First-principles data

## Zr2CsSe4 (space group P21/m, monoclinic)
r2SCAN+rVV10 results
net magnetization: 0.0 μB per atom

## Rh3YSi2 (space group Cmmm, orthorhombic)
r2SCAN+rVV10 results
net magnetization: 0.0 μB per atom

## HgPbF4 (space group P4/mmm, tetragonal)
r²SCAN results
net magnetization: 0.0 μB per atom

## ReHfNaH6 (space group F-43m, cubic)
r²SCAN results
net magnetization: 0.0 μB per atom

## Tl6Ca2N (space group P-3m1, trigonal)
r2SCAN+rVV10 results
net magnetization: 0.0 μB per atom

## BaIBr2 (space group P-1, triclinic)
r2SCAN+rVV10 results
net magnetization: 0.0 μB per atom

## Y3Zn6Ga5 (space group Immm)
r²SCAN results
net magnetization: 0.0 μB per atom

## InCdLa (space group P-62m, hexagonal)
r²SCAN results
net magnetization: 0.0 μB per atom